Calculated properties

At the RPBE on r²SCAN geometries level, shear displacement of 1/2[1-10] across the (111) slip plane in cubic Pb (Fm-3m, #225) (remark: not checked against measurements) shows an unstable stacking fault energy γ_usf with relaxation only normal to the slip plane of 122 mJ/m².